Calculated properties

| Crystal | Case | Theory | Remark | Orders of magnitude by which uptake on Mo(110) is faster than on SiO2 at 150 °C | Orders of magnitude by which uptake on Mo(110) is faster than on SiO2 at 250 °C |
|---|---|---|---|---|---|
| bare Mo(110) as against amorphous SiO2 with 4.1 × 10¹⁴ OH/cm² | initial uptake of bis(tert-butylimido)bis(dimethylamido)molybdenum after the inhibitor (dimethylamino)trimethylsilane (100 Pa; a full layer wherever it stays), precursor partial pressure 10 Pa | transition-state theory on optB88-vdW//r2SCAN+rVV10 (no better than guessing on published processes) | r2SCAN+rVV10 missed its lab check on sticking probabilities; first steps on ideal surfaces, not a film's selectivity; one patch of a glass that a learned potential made; the slab has a lower form; this approach missed its lab check on selectivity; uptake on Mo(110) may be too low; uptake on SiO2 is rough | 12.4 | 9.8 |